DFT results

1. trigonal ordered SrAl₀.₇₅Ga₀.₂₅SiH (P3m1): PET-OMat-S (machine-learned potential) elastic Debye temperature 433.6 K
2. monoclinic HfIn₃Sc₃MgO₁₂ (C2): MACE-MPA-0+D3(BJ) (machine-learned potential) elastic Debye temperature 320.5 K